DFT results

AgPO<sub>3</sub> in P2<sub>1</sub>/c, Ag<sub>i</sub> migration, ion charge: 1, path: the easiest | HSE06 on a learned potential's paths | activation barrier for hopping: 0.27 eV
orthorhombic Bi2Se3 in Pnma, Bi on Se's site, site 4c at 0.22 0.25 0.3, in the growth that favours it most | r2SCAN+rVV10 with HSE06 band edges (remark: further charges may be stable) | ΔE<sub>f</sub>(q = +3) with the Fermi energy at the VBM: -1.32 eV | ΔE<sub>f</sub>(q = +2) with the Fermi energy at the VBM: -0.51 eV | ΔE<sub>f</sub>(q = +1) with the Fermi energy at the VBM: 0.07 eV | ΔE<sub>f</sub>(q = 0) with the Fermi energy at the VBM: 1.09 eV | ΔE<sub>f</sub>(q = -1) with the Fermi energy at the VBM: 1.92 eV
NbMg<sub>2</sub>N<sub>3</sub> in C2/c, Nb-on-Mg antisite (Nb<sub>Mg</sub>) | r2SCAN with HSE06 band edges (remark: further charges may be stable) | emission bandwidth at 300 K for hole capture by a center of charge +2: 0.43 eV
hexagonal La<sub>2</sub>O<sub>3</sub> in P-3m1, Y–Y complex (Y<sub>La</sub>–Y<sub>La</sub>) | hybrid DFT (HSE06) (remark: a level of Y_La(-1) may be missing) | binding energy of the complex (isolated defects minus complex) for Y<sub>La</sub><sup>-</sup> + Y<sub>La</sub><sup>0</sup> → (Y<sub>La</sub>–Y<sub>La</sub>)<sup>-</sup>: -0.02 eV
4H-SiC in P63mc, Al on Si's site next to Si on C's site | hybrid DFT (HSE06) | binding energy of the complex (isolated defects minus complex) for Al<sub>Si</sub><sup>0</sup> + Si<sub>C</sub><sup>+</sup> → (Al<sub>Si</sub>–Si<sub>C</sub>)<sup>+</sup>: 1.30 eV | binding energy of the complex (isolated defects minus complex) for Al<sub>Si</sub><sup>-</sup> + Si<sub>C</sub><sup>+</sup> → (Al<sub>Si</sub>–Si<sub>C</sub>)<sup>0</sup>: 0.74 eV | binding energy of the complex (isolated defects minus complex) for Al<sub>Si</sub><sup>-</sup> + Si<sub>C</sub><sup>0</sup> → (Al<sub>Si</sub>–Si<sub>C</sub>)<sup>-</sup>: -0.41 eV
Ba2CaAl2As4 in C2/m, Al vacancy | r2SCAN+rVV10 with HSE06 band edges (remark: further charges may be stable) | no. of unpaired e⁻ (charge -1): 0.00 | no. of unpaired e⁻ (charge -2): 1
c-BN, O–vacancy complex (O<sub>N</sub>–V<sub>B</sub>) | hybrid DFT (HSE06) (remark: v_B(-3) may not be converged) | binding energy of the complex (isolated defects minus complex) for Fermi energy at the conduction band edge: 3.39 eV
BaAl(BO3)F2 in P-62c, O on F's site, in the growth that favours it most | r2SCAN with HSE06 band edges | ΔE<sub>f</sub>(q = +1) with the Fermi energy at the VBM: 0.06 eV | ΔE<sub>f</sub>(q = 0) with the Fermi energy at the VBM: 1.72 eV | ΔE<sub>f</sub>(q = -1) with the Fermi energy at the VBM: 4.63 eV
Sn<sub>2</sub>Pd<sub>3</sub>Ba in P6mm, (11-21) face, outermost layer Pd, subsurface Pd<sub>2</sub>Sn<sub>2</sub> and, on the other side, outermost layer Ba, subsurface Pd<sub>2</sub>Sn<sub>2</sub> | DFT (r2SCAN) | surface energy averaged over both terminations: 0.67 J m-2 | mean tensile surface stress averaged over in-plane directions: 1.3 N/m
SrCuO2 in Cmcm, Sr migration by the vacancy mechanism, charge: 2, path: the easiest | HSE06 on a learned potential's paths | activation barrier for hopping: 1.33 eV
full-Heusler CrFe<sub>2</sub>Si, (100) face, outermost layer CrSi, subsurface 2 Fe, from the bulk band edges | DFT (r2SCAN) | electron affinity (EA): 3.41 eV
CsCoCl<sub>3</sub>·2H<sub>2</sub>O in Pcca, (100) face, outermost layer half a plane of CsCl, subsurface H, from the bulk band edges | r2SCAN+U | ionization potential: 6.41 eV
takedaite (Ca<sub>3</sub>B<sub>2</sub>O<sub>6</sub>), Pr dopant on a Ca site (Pr<sub>Ca</sub>), in the growth that favours it most | r2SCAN with HSE06 band edges | ΔE<sub>f</sub>(q = +1) with the Fermi energy at the VBM: -3.89 eV | ΔE<sub>f</sub>(q = -1) with the Fermi energy at the VBM: 6.94 eV
Zr2ON2 in P1, interstitial Zr, in the growth that favours it most | r2SCAN with HSE06 band edges (remark: further charges may be stable) | formation energy with the Fermi level at midgap: 4.22 eV
YMg<sub>0.233</sub>Au<sub>0.767</sub> in Pm-3m, random substitutional alloy | DFT (r2SCAN) | E<sub>f</sub>: -0.74 eV per atom
chalcopyrite ZnSiSb<sub>2</sub>, Si-on-Zn antisite (Si<sub>Zn</sub>), in the growth that favours it most | r2SCAN+rVV10 with HSE06 band edges (remark: further charges may be stable) | ΔE<sub>f</sub>(q = +2) with the Fermi energy at the VBM: 0.97 eV | ΔE<sub>f</sub>(q = +1) with the Fermi energy at the VBM: 1.70 eV | ΔE<sub>f</sub>(q = 0) with the Fermi energy at the VBM: 2.23 eV | ΔE<sub>f</sub>(q = -1) with the Fermi energy at the VBM: 3.51 eV